r²SCAN predicts that Ba2CuTcO5 [Pmmm, orthorhombic] has a ρ of 6.74 g/cc, a ΔE vs. competing phases of 60 meV per atom, a crystal binding energy relative to isolated atoms of 5.29 eV per atom and a density of states at the Fermi energy of 0.12 per eV per atom. r²SCAN+U gives MnFeF6 [P-1, triclinic] a ρ of 3.73 g/cc and a ΔE vs. competing phases of 22 meV per atom. r²SCAN gives V5Ir3 [P-4m2, tetragonal] a ρ of 12.69 g/cc, a ΔE vs. competing phases of 36 meV per atom, a crystal binding energy relative to isolated atoms of 6.14 eV per atom and a density of states at the Fermi energy of 1.01 per eV per atom. r²SCAN predicts that inverse Heusler Mn2NiGa [F-43m, cubic] has a ρ of 7.64 g/cc, a ΔE vs. competing phases of 27 meV per atom, a crystal binding energy relative to isolated atoms of 3.74 eV per atom and a density of states at the Fermi energy of 0.49 per eV per atom. rev-vdW-DF2 predicts that ThOBr2 [P6_3/mmc, hexagonal] has a ρ of 6.74 g/cc and a ΔE vs. competing phases of -25 meV per atom. r²SCAN predicts that Sr2CdPb [Fm-3m, cubic] has a ρ of 6.12 g/cc, a ΔE vs. competing phases of 2 meV per atom, a crystal binding energy relative to isolated atoms of 2.46 eV per atom and a density of states at the Fermi energy of 0.09 per eV per atom. r²SCAN gives antiperovskite Y3InC a ρ of 5.49 g/cc, a ΔE vs. competing phases of -110 meV per atom, a crystal binding energy relative to isolated atoms of 5.17 eV per atom and a density of states at the Fermi energy of 0.07 per eV per atom. r²SCAN+rVV10 predicts that CsSnI3 [P4/mbm] has a ρ of 4.57 g/cc, a ΔE vs. competing phases of 20 meV per atom and a crystal binding energy relative to isolated atoms of 2.77 eV per atom. PBE gives Cu2Cr2B2O11 [C2/m, monoclinic] a ρ of 2.77 g/cc, a ΔE vs. competing phases of 68 meV per atom and a crystal binding energy relative to isolated atoms of 5.23 eV per atom. r²SCAN gives YbZrOs4 [P-3m1, trigonal] a ρ of 16.62 g/cc, a ΔE vs. competing phases of 5 meV per atom, a crystal binding energy relative to isolated atoms of 7.02 eV per atom and a density of states at the Fermi energy of 1.23 per eV per atom. r²SCAN predicts that KIO4 [I4_1/a, tetragonal] has a ρ of 3.71 g/cc and a ΔE vs. competing phases of 68 meV per atom. When KIO4 (I41/a) is measured, the density is 3.618 g/cm³ (tetragonal, H0_4). r²SCAN+rVV10 gives K2LaBiSe4 [C2, monoclinic] a ρ of 4.97 g/cc, a ΔE vs. competing phases of 70 meV per atom and a crystal binding energy relative to isolated atoms of 3.87 eV per atom. PBE gives LiSiBO4 [I-4] a ρ of 2.69 g/cc and a crystal binding energy relative to isolated atoms of 6.06 eV per atom. r²SCAN gives K2FeO3 [Cmcm, orthorhombic] a ρ of 2.84 g/cc and a crystal binding energy relative to isolated atoms of 4.10 eV per atom. vdW-DF3-opt2 gives HfNBr [Pmmn] a ρ of 7.18 g/cc and a ΔE vs. competing phases of 29 meV per atom. r²SCAN predicts that Na3MgNi4O8 [C2/m, monoclinic] has a ρ of 4.97 g/cc, a ΔE vs. competing phases of 33 meV per atom and a crystal binding energy relative to isolated atoms of 4.43 eV per atom.